[RPBE//r2SCAN+rVV10] clean Ge(001)-(2×1) apart from the reaction site, reaction BH2* → BH* + H* (decomposition of an adsorbed fragment; the group's H moves to a surface Ge atom that is two bonds from its site, and its B atom bonds to a surface Sn atom that is bonded to its site) at the two atoms of one dimer (Ge-BH2 and Sn-H), A = 2.56 nm² per surface cell (remark: not checked against measurements; the surface rearranged as it relaxed): reaction energy (negative = exothermic) = 0.99 eV, reaction energy into the product at the optimal site identified = 0.25 eV
[transition-state theory on r2SCAN+rVV10] amorphous SiO2 surface bearing 4.1 OH groups per nm², reaction O-SiHMe(OEt)* + H2O → O-SiHMe(OH)* + EtOH (co-reactant's ligand exchange; following O-H* + SiHMe(OEt)2 → O-SiHMe(OEt)* + EtOH; the grafted Si is bonded to one O of the surface), A = 1.45 nm² per surface cell (remark: this method missed its lab check on barriers; one patch of a glass that a learned potential made): log₁₀ of the rate of crossing the barrier from the gas, per free site, in s⁻¹, at p = 1 Torr and T = 100 °C = -4.4, log₁₀ of the rate of crossing the barrier from the gas, per free site, in s⁻¹, at p = 1 Torr and T = 200 °C = -3.2, log₁₀ of the rate of crossing the barrier from the gas, per free site, in s⁻¹, at p = 1 Torr and T = 300 °C = -2.5, log₁₀ of the rate of crossing the barrier from the gas, per free site, in s⁻¹, at p = 1 Torr and T = 400 °C = -1.9, log10 of the rate constant in s⁻¹ from the adsorbed state at 100 °C = -0.1, log10 of the rate constant in s⁻¹ from the adsorbed state at 200 °C = 2.3
[r2SCAN] Σ3 (112)[1-10] symmetric tilt grain boundary in fcc Al: largest interstitial void radius, measured to the nearest nucleus = 2.20 Å
[PBEsol] β-Si3N4(0001) with 6.0 NH2 and 6.0 NH per nm², band of the symmetric N-H stretch of weakly hydrogen-bonded NH2 bonded to Si (one mode per cell) at the reacting site after the step N-H* + SiMe2(NMe2)2 → N-SiMe(NMe2)2* + CH4, 1.5 nm² cell (remark: the product may have lower forms): avg. bond length (stretching bonds) = 1.026 Å
[PBEsol on HSE06 geometries] monoclinic hafnia [P21/c], Ti_Hf center, charge -1, spin 1/2, about C1 symmetry, nucleus: Hf with 7 O at 2.04 to 2.29 Å, 3.22 Å from the atom with the most spin: Voronoi spin population of the atom = 0.002 electrons
[r2SCAN+rVV10] a-SiCN:H with 39 at.% H (modeled as Si36N22C28H54), reaction Si-N + H2O → Si-OH + H-N of one molecule with one Si-N bond, bond selected as typical, Si–N distance 1.72 Å, first shell of 4 N for the attacked Si and 3 Si for the leaving N, Si–N–Si angles involving the bond 120°, 127° (remark: barely checked against measurements; the glass is a bond-switching model; other bonds change too; probably about 0.2 eV too low, to judge by coupled cluster on molecules; the attacked bond doesn't fully break): transition-state energy relative to the gas-phase molecule and pristine glass = 1.42 eV, activation barrier ΔE‡ referenced to the molecule's most stable precursor state at the bond = 1.82 eV
[r2SCAN+rVV10] bare tungsten(110), reaction Ta(NtBu)(NMe2)3 → Ta(NtBu)(NMe2)2* + NMe2* (Ta(NtBu)(NMe2)3 = (tert-butylimido)tris(dimethylamido)tantalum) at a full inhibitor layer of (dimethylamino)trimethylsilane (bound by SiMe3(NMe2) → SiC5H14N* + ½ H2; 2.0 per nm²), less one molecule per cell,, A = 1.48 nm² per cell (remark: not checked against measurements): apparent activation energy relative to the separated reactants = -1.60 eV, reaction barrier from the adsorbed state = 0.59 eV, inhibitor-induced shift in transition-state energy (inhibited minus uninhibited surface, each at its best site) = 2.72 eV, reaction energy from the separated reactants to the adsorbed products = -2.23 eV
[r2SCAN+rVV10//rev-vdW-DF2] Co(cyclo[CCHCHCHCH])Cp adsorbed on Co(0001) (remark: the same calculation in rev-vdW-DF2 missed its lab check; its magnetic state may differ from rev-vdW-DF2's): E_f [reference phases: Co(s), CH4(g), H2(g)] = 11.33 eV
[PBEsol] gallium- and yttrium-codoped wurtzite AlN, with 8.33% and 8.33% of cation sites occupied, respectively, fully relaxed, single Al40Ga4Y4N48 SQS (remark: the same calculation in r2SCAN+rVV10 missed its lab check): ε∞ (E ⊥ c) = 4.98, ε∞ (E ∥ c) = 5.14
[r2SCAN ΔSCF on r2SCAN+rVV10 geometries] bare TiN(100), C atom (bonded to 2 H and 2 C; one of 2 alike) of intact adsorbed BuOH, coverage 0.86 per nm² (remark: not checked against measurements; the hole is probably overscreened in this small cell): core-level C 1s binding-energy shift (relative to C bonded to 2 H and 2 C in gaseous BuOH, 1.52 and 1.52 Å from its heavy neighbours, after adding the adsorbate-free surface's work function) = -1.15 eV, final-state (screening) part of the C 1s shift (relative to C bonded to 2 H and 2 C in gaseous BuOH, 1.52 and 1.52 Å from its heavy neighbours, after adding the adsorbate-free surface's work function) = -1.81 eV
[ωB97M-V/SMD//B3LYP-D4] aqueous-phase scission of the silicon–germanium bond in SiH(GeH3)F-GeH3 (a molecular model for SiGe) by the HF2⁻ ion, 3 additional explicit H₂O, etchant at 1 mol L⁻¹, associative reaction path (remark: this method missed its lab check): electronic energy of the post-reactive complex measured from the reactants at infinite separation = -153.4 kJ/mol
[r2SCAN ΔSCF] low-density amorphous InGaZnO4 (5.24 g/cm³), Zn atom (with a share of the trapped electrons; neighbours O at 1.99, 2.03 and 2.12 Å; nearest metal Ga at 2.46 Å; 4.63 Å from the defect) at interstitial H (charge -1; as a hydroxyl; nearest metals In at 2.6 Å, In at 2.6 Å, Ga at 2.7 Å, Ga at 2.8 Å and In at 2.8 Å) (remark: not checked against measurements; a learned potential made the glass; metals trap two of the electrons, and in HSE06 such forms are almost never as stable as charge +1; without the cell's charged background, about 0.2 eV higher per unit of positive charge): Zn 2p XPS binding energy shift vs. the mean over Zn atoms in the defect-free film = -0.02 eV
[HSE06] InAl7N8 [Cm], K on In's site, an ordered alloy (remark: this charge state isn't settled): distance between K and its nearest neighbor N in the +2 charge state = 2.31 Å, K off-site displacement, q = +2 = 0.03 Å, distance between K and its nearest neighbor N in the +1 charge state = 2.30 Å, K off-site displacement, q = +1 = 0.10 Å, distance between K and its nearest neighbor N in the -1 charge state = 2.26 Å, K off-site displacement, q = -1 = 0.23 Å
[r2SCAN] Ru atom inserted into amorphous Zr2Al2O7, charge state +2, averaged over cells (remark: not checked against measurements; a learned potential made the glass; a lower path may be missing): Em (10 Å, from lowest-energy site) = 3.57 eV
[B2GP-PLYP-D3(BJ)//ωB97X-D3(BJ)] the gas-phase dissociative electron attachment e⁻ + CrH → Cr + H⁻ (remark: not checked against measurements): thermodynamic energy threshold E_thr at 0 K = 1.62 eV
[r2SCAN+rVV10] a-SiCN:H with 21 at.% H (modeled as Si46N32C26H28), reaction Si-H + HF → Si-F + H2 of one molecule with one Si-H bond, lowest identified by screening such bonds (remark: barely checked against measurements; the glass is a bond-switching model; this glass's gap and easiest reactions may be those of defects; probably about 0.2 eV too low, to judge by coupled cluster on molecules; a higher saddle may lie on the way): transition-state energy relative to the gas-phase molecule and pristine glass = 0.26 eV
[DD-PBE0 on HSE06 geometries] 4H-SiC [P63mc], O on C's site next to P on Si's site, 4H polytype, charge +2, spin 1/2, on the hexagonal site of C and the quasi-cubic site of Si, about Cs symmetry, nucleus: P with 3 C at 1.78 to 1.79 Å, part of the defect and with the most spin (remark: the isotropic part lacks core polarization): ³¹P isotropic hyperfine interaction a_iso = 805 MHz, axial hyperfine parameter b of phosphorus-31 (with A∥ = a + 2b) = 211 MHz
[detailed balance with unit sticking on optB88-vdW//rev-vdW-DF2] atomic Br adsorbed on Al-terminated Al3Ti(110) (remark: the same calculation in rev-vdW-DF2 missed its lab check on binding energies): base-10 logarithm of the desorption rate constant in s⁻¹ at 200 °C = -20.1, base-10 logarithm of the desorption rate constant in s⁻¹ at 300 °C = -14.2, base-10 logarithm of the desorption rate constant in s⁻¹ at 400 °C = -10.0
[r2SCAN] amorphous In-Ga-Zn-O (In:Ga:Zn = 2:1:2), O atom (bonded to 1 In, 1 Ga and 1 Zn; 2.37 Å from the defect) at an O vacancy holding two H (charge 0; as two H on metals; the missing O was bonded to 1 In, 1 Ga and 2 Zn; nearest metals Zn at 2.0 Å, Zn at 2.0 Å, Ga at 2.5 Å, In at 2.8 Å and Zn at 3.1 Å) (remark: such values missed their lab check; a learned potential made the glass; includes a lasting rearrangement of the glass): ¹⁷O NMR quadrupolar coupling parameter C_Q = 5.44 MHz, asymmetry ηQ of the quadrupole coupling tensor = 0.01
[r2SCAN with half a core hole] amorphous In-Ga-Zn-O (In:Ga:Zn = 4:1:1), O atom (of a hydroxyl; neighbours In at 2.20 Å (which has 6 O), Zn at 2.23 Å (4 O), In at 2.33 Å (6 O); H at 0.974 Å; 0.97 Å from the defect) at interstitial H (charge +1; as a hydroxyl; nearest metals In at 2.6 Å, Zn at 2.6 Å, In at 2.7 Å, In at 2.8 Å and Ga at 3.2 Å) (remark: such values missed their lab check; a learned potential made the glass): E_onset(with defect) − E_onset(without defect) for the same atom's O K-edge absorption = 2.12 eV, ΔE_centroid (O K-edge XAS, relative to the same atom without the defect) = 1.31 eV
[CCSD(T)//ωB97X-D3(BJ)] dissociation of NbF5 into NbF4 and F in the gas phase (remark: not checked against measurements): bond dissociation energy D_0 = 5.32 eV
[transition-state theory on r2SCAN+rVV10] bare molybdenum(110), reaction C5H7N2* + H2 → IMe + H* at a full inhibitor layer of 1,3-dimethylimidazol-2-ylidene (bound by IMe → C5H7N2* + ½ H2; 2.6 per nm²), cell footprint 1.54 nm², gas pressure set to 10 Pa (remark: this method missed its lab check on layers' densities and losses; a lower path may exist; the saddle may be that of another motion): Arrhenius activation energy of the reaction from the adsorbed state at 250 °C = 0.70 eV, log10 of the pre-exponential factor for the reaction from the adsorbed state in s⁻¹ at 250 °C = 10.8, log10 of the rate constant from the adsorbed state in s⁻¹ at 250 °C = 4.0, common logarithm of the rate coefficient for the reverse process (per second) at 250 °C = -0.3, log10 of the probability of reaction per gas-surface collision at 250 °C = -17.5
[rev-vdW-DF2] bilayer of α-In2Se3-type Ga2Se3 (fourfold side down) in AbBcA BcCaB stacking, stacking listed bottom to top, anions in uppercase (remark: not checked against measurements; rough, as the gap is nearly or fully closed): Ev vs. top-surface vacuum level = -6.177 eV, energy of the conduction band bottom with the top-side vacuum level set to zero = -6.132 eV
[RPBE on r2SCAN geometries] cubic nickel monoaluminide (NiAl) [Pm-3m], Mo diffusion by exchange with a vacancy, substitutional on the Al site, paired with V_Al (remark: not checked against measurements; activation energies built on it missed their lab check): barrier to long-range 3D migration = 2.06 eV, energy of the highest solute–vacancy exchange transition state above the lowest-energy solute–vacancy pair = 2.06 eV